Q: What does r2SCAN with HSE06 band edges give for La on Ga's site in GaAl7N8 [Cm] (an ordered alloy, with the pure elements as reservoirs) (remark: not converged with the cell's size; not checked against measurements)?
A: The formation energy with the Fermi level at midgap is 1.58 eV and the preferred defect charge q with the electron chemical potential at mid-gap is 0.00 e.

Task: estimate the DD-PBE0 result for O interstitial in amorphous In-Zn-O (In:Zn = 1:3) (at a site where it rests at charge 0 as a peroxide ion, with O bonded to Zn at 2.07 Å, In at 2.28 Å, In at 2.41 Å, and O bonded to Zn at 2.05 Å, Zn at 2.10 Å, In at 2.22 Å) (remark: a learned potential made the glass; not checked against measurements, and a related check on crystals missed; a single hole may be bound too weakly; one site in one model; includes a lasting rearrangement of the glass).
Answer: effective electron correlation energy (U) -0.19 eV